{"compound": "Ag3In8Ga", "space_group": "P422", "system": "(112) surface", "method": "r2SCAN meta-GGA", "work function φ [eV]": 4.05}
{"compound": "monoclinic Fe2CoNi", "space_group": "P2/m", "system": "(11-3) face", "method": "r2SCAN meta-GGA", "work function φ [eV]": 4.85}
{"compound": "cubic Ir3InB", "space_group": "Pm-3m", "system": "(110) face", "method": "r2SCAN meta-GGA", "work function φ [eV]": 4.75}
{"compound": "orthorhombic Sr2Pd2Al", "space_group": "Immm", "system": "(011) face", "method": "r2SCAN meta-GGA", "work function φ [eV]": 2.61}
{"compound": "orthorhombic Pt3Pb2Sb", "space_group": "Cmcm", "system": "(100) face", "method": "r2SCAN meta-GGA", "work function φ [eV]": 4.16}
{"compound": "Pd2H3", "space_group": "R-3c", "system": "(10-10) surface", "method": "r2SCAN meta-GGA", "work function φ [eV]": 4.96}
{"compound": "tetragonal VW2Si6", "space_group": "I4/mmm", "system": "(110) face", "method": "r2SCAN meta-GGA", "work function φ [eV]": 4.18}
{"compound": "hexagonal AgCd3", "space_group": "P63/mmc", "system": "(10-10) face", "method": "r2SCAN meta-GGA", "work function φ [eV]": 4.03}
{"compound": "tetragonal Fe5RuBe4Si6", "space_group": "I4/mmm", "system": "(102) face, no spin", "method": "r2SCAN meta-GGA", "work function φ [eV]": 4.72}
{"compound": "Ti2SiC", "space_group": "P63/mmc", "system": "(10-10) surface", "method": "r2SCAN meta-GGA", "work function φ [eV]": 4.10}
{"compound": "B2 CuBe", "system": "(210) face", "method": "DFT (PBEsol)", "work function φ [eV]": 4.71}
{"compound": "orthorhombic LiScAu", "space_group": "Cmcm", "system": "(110) face", "method": "r²SCAN+rVV10", "work function φ [eV]": 2.69}